Within r2SCAN meta-GGA, intermetallic CuAuAg7 (space group P312, no. 149) is found to have a bulk modulus K of 113 GPa.

Within PET-OMAD-S (machine-learned potential), intermetallic Ca2VIr3 (space group P63/mmc, no. 194) is found to have a bulk modulus K of 155 GPa.

Within PET-MAD-S 1.6 (machine-learned potential), Sc2Pb3Ge (space group Pm) is found to have a bulk modulus K of 63 GPa.

Within GGA-PBEsol, silver aluminum indium selenide (AgAl2In3Se8) (space group P-4, no. 81) is found to have a bulk modulus K of 34 GPa.